DFT results

DFT-r2SCAN predicts that a neutral Si-site vacancy (V_Si) (site 3 of 4) in Si2CGe (space group Pmc21, No. 26) (periodic cell with 32 atoms) has an average DOS within approximately ±0.4 eV of the Fermi level of 0.115 states/eV per atom.
PBEsol+SOC gives LiGaMn2O6 (space group R3, No. 146) a largest atomic spin magnetic moment of 2.748 μB and a magnitude of the largest atomic orbital magnetic moment of 0.019 μB.
DSH gives a neutral Cd-on-Sn antisite defect (Cd_Sn) in Cd3Sn3WO12 (space group R3, No. 146) (periodic cell with 38 atoms) (remark: doubtful: a hybrid seldom loses a moment, so this one has probably kept a false state from its start) a calculated largest gap near E_F of 1.242 eV, a calculated occupied-unoccupied gap of 1.242 eV, a total spin moment m_s of the cell of 0.000 μB and a largest atomic spin magnetic moment of 0.622 μB.
MS-PBEl gives a neutral Sc-on-Cu antisite defect (Sc_Cu) in ScCu4Al (space group F-43m, No. 216) (periodic cell with 24 atoms) an average DOS within approximately ±0.4 eV of the Fermi level of 0.385 states/eV per atom.
DFT-r2SCAN predicts that CaNiSb2 (100) (space group P4/nmm, No. 129) (4.3 Å thick) has a mean NN distance of 2.663 Å, a film thickness t from the outermost nuclear positions of 3.314 Å and a closest atom–atom distance of 2.469 Å.
DFT-r2SCAN predicts that Ta4W3Mo4 (100) (space group C2/m, No. 12) (14.3 Å thick) has a mean NN distance of 2.689 Å, a film thickness t from the outermost nuclear positions of 12.72 Å and a closest atom–atom distance of 2.607 Å.
HISS gives Hf3Zr2CN4 (space group I4mm) a calculated band gap E_g of 0.00 eV.
DFT-PBEsol predicts that Mg4La2PtPd (space group Amm2) has a volume per atom of 22.9 A^3/atom.
BEEF-vdW predicts that a W atom occupying an As lattice site (W_As) in TaAs (space group I41md, No. 109) (site fraction 1/18) (remark: doubtful: it includes the strain energy of another functional's geometry) has an energy of substitution of 3.97 eV.
HISS predicts that CaSn4Se5 (space group Immm) (remark: doubtful: the k-mesh, or the interpolation on it, may be too coarse) has a calculated largest gap near E_F of 0.408 eV and a calculated occupied-unoccupied gap of 0.408 eV.
r2SCAN+SOC predicts that SrInClBr2 (space group P21/m, No. 11) has an electron effective mass of 0.99 mₑ.
DFT-r2SCAN gives Ca2Cu2Sn (space group C2/c, No. 15) a closest atom–atom distance of 2.450 Å.